crystal  symmetry  functional  result
ZnHgTe2  R3m, no. 160  PBEsol0  theoretical minimum direct energy gap 1.442 eV
SnTiPbBaO6  Ama2, no. 40  SevenNet-l3i5 (machine-learned potential)  K_0 49 GPa